{"formula": "forward reaction of the aqueous equilibrium HF + [Si(O)(OH)2(OSiH3)]⁻ ⇌ SiH3(OH) + [Si(O)F(OH)2]⁻", "case": "pure water as a continuum only, non-dissociated solutes at 1 mol/L", "xc": "LC-ωPBE-D3(BJ)/SMD//B3LYP-D4", "remark": "checked against only a few measurements; the continuum hydrates HF too weakly; continuum solvation is poor at so high a charge", "Gibbs free energy of reaction at 25 °C [kJ mol⁻¹]": -41.3}
{"formula": "aqueous reaction HOOCCOOH + In(OH)2(OGa(OH)2(H2O))(H2O) → In(OH)2(OC(O)(C(O)(OH)))(H2O) + Ga(OH)3(H2O)", "case": "pure water as a continuum only, non-dissociated solutes at 1 mol/L", "xc": "PBE0-D3(BJ)/SMD//B3LYP-D4", "remark": "checked against only a few measurements", "Gibbs free energy of reaction at 25 °C [kJ mol⁻¹]": -7.3}
{"formula": "CH3C(O)OOH + SiF3(SnH3) → CH3COOH + SiF3(OSnH3) (in water)", "case": "pure water as a continuum only, non-dissociated solutes at 1 mol/L", "xc": "ωB97M-V/C-PCM//B3LYP-D4", "remark": "checked against only a few measurements", "Gibbs free energy of reaction at 25 °C [kJ mol⁻¹]": -470.3}
{"formula": "aqueous-phase reaction between HF and SiF3(CH(SiH3)2) producing SiF4 and SiH3(CH2SiH3)", "case": "pure water as a continuum only, non-dissociated solutes at 1 mol/L", "xc": "r2SCAN-D4/SMD//B3LYP-D4", "remark": "checked against only a few measurements; the continuum hydrates HF too weakly", "Gibbs free energy of reaction at 25 °C [kJ mol⁻¹]": -102.7}
{"formula": "Br2 + InCl2(SbH2)(H2O) → SbH2Br + InBrCl2(H2O) (in water)", "case": "pure water as a continuum only, non-dissociated solutes at 1 mol/L", "xc": "r2SCAN-D4/SMD//B3LYP-D4", "remark": "checked against only a few measurements", "Gibbs free energy of reaction at 25 °C [kJ mol⁻¹]": -214.4}
{"formula": "HF + Si(OH)3(OSiF3) → SiF4 + Si(OH)4 (in water)", "case": "pure water as a continuum only, non-dissociated solutes at 1 mol/L", "xc": "DLPNO-CCSD(T)/CBS//B3LYP-D4 plus ωB97M-V/SMD solvation", "remark": "checked against only a few measurements; the continuum hydrates HF too weakly", "Gibbs free energy of reaction at 25 °C [kJ mol⁻¹]": -12.9}
{"formula": "aqueous reaction H3PO4 + H10O7Si5 (SMILES O[Si]1(O)O[SiH2]O[SiH2]O[SiH2]O[SiH2]O1) → Si(OH)2(OP(O)(OH)2)(OSiH2OSiH2OSiH2OSiH2OH)", "case": "pure water as a continuum only, non-dissociated solutes at 1 mol/L", "xc": "LC-ωPBE-D3(BJ)/SMD//B3LYP-D4", "remark": "checked against only a few measurements", "Gibbs free energy of reaction at 25 °C [kJ mol⁻¹]": 16.2}
{"formula": "the aqueous reaction H2O + Ge(OH)3(OGe(OH)3) → Ge(OH)4 + Ge(OH)4", "case": "undissociated molecules at 1 mol/L in pure water, no explicit solvent", "xc": "ωB97M-V/SMD//B3LYP-D4", "remark": "checked against only a few measurements", "Gibbs free energy of reaction at 25 °C [kJ mol⁻¹]": -7.4, "electronic energy of reaction [kJ mol⁻¹]": 12.1}
{"formula": "H2O + Si(OH)2(GeH3)2 → Si(OH)3(GeH3) + GeH4 (in water)", "case": "pure water as a continuum only, non-dissociated solutes at 1 mol/L", "xc": "ωB97M-V/SMD//B3LYP-D4", "remark": "checked against only a few measurements", "Gibbs free energy of reaction at 25 °C [kJ mol⁻¹]": -110.1, "electronic energy of reaction [kJ mol⁻¹]": -93.9}
{"formula": "the aqueous reaction H2O + Si(OH)3(NHSiH3) → SiH3(NH2) + Si(OH)4", "case": "undissociated molecules at 1 mol/L in pure water, no explicit solvent", "xc": "PBE0-D3(BJ)/SMD//B3LYP-D4", "remark": "checked against only a few measurements", "Gibbs free energy of reaction at 25 °C [kJ mol⁻¹]": -35.2}
{"formula": "H2O2 + GaCl2(PH2)(H2O) → H2O + GaCl2(OPH2)(H2O) (in water)", "case": "pure water as a continuum only, non-dissociated solutes at 1 mol/L", "xc": "DLPNO-CCSD(T)/CBS//B3LYP-D4 plus ωB97M-V/SMD solvation", "remark": "checked against only a few measurements", "Gibbs free energy of reaction at 25 °C [kJ mol⁻¹]": -333.8}
{"formula": "the aqueous reaction H3PO4 + [Si(O)(OH)2(OSiH3)]⁻ → [Si(O)(OH)2(OP(O)(OH)2)]⁻ + SiH3(OH)", "case": "undissociated molecules at 1 mol/L in pure water, no explicit solvent", "xc": "LC-ωPBE-D3(BJ)/SMD//B3LYP-D4", "remark": "checked against only a few measurements", "Gibbs free energy of reaction at 25 °C [kJ mol⁻¹]": -75.2}